Computed values

Zr$_6$CN$_2$ in P$\bar{3}$1m by r2SCAN (remark: the magnetic order is undecided) => abs((N_↑ − N_↓)/(N_↑ + N_↓)) at E$_F$ 7 %